Calculated properties

When O vacancy close to the GaAs(110)/HfO2 interface (3.2 Å deep in a-HfO2 from interface 1 (top (110) surface of GaAs), 4-fold Hf-coordinated site) is calculated with DFT-HSE06 (remark: one site in one model; shallow levels aren't counted; a lower structure may be missing), the q(EF = E_VBM), GaAs is 2 e and the most stable defect charge when the Fermi energy is at the bottom of the GaAs conduction band is 0.00 e.